Simulation summary

At the DFT-r2SCAN level, a neutral missing strontium atom (VSr) in cubic strontium tantalum titanium oxide Sr4TaTi3O12 in Im-3m (calculated in a cell of 40 atoms) shows an average outward displacement of the defect's nearest neighbors of 0.083 angstrom and a maximum host-atom displacement of 0.091 angstrom.
At the DFT-r2SCAN level, a neutral rhodium antisite on the ruthenium site (RhRu) in tetragonal Ru-Rh-Pt compound RuRh2Pt in I-4m2 (32-atom cell, chemical potentials of the pure elements) shows an E_f of -0.17 eV.
According to DFT-PBEsol, a (110) slab of cubic barium calcium ruthenium oxide Ba2CaRuO6 in Fm-3m (slab thickness = 5.9 Å) (remark: not the ground state) has a highest spin moment of any atom of 0.933 Bohr magnetons.
At the DFT-r2SCAN level, orthorhombic barium copper phosphide BaCu2P2 in Cmme shows a DOS near E_F (about ±0.4 eV) of 0.352 states/eV per atom.